First-principles data

| compound | space group | system | theory | cell volume per atom [Å³ per atom] |
|---|---|---|---|---|
| 2H-YCuO2 | P63/mmc | -1.6% biaxial strain in the (10-10) plane | DFT-r2SCAN | 15.1 |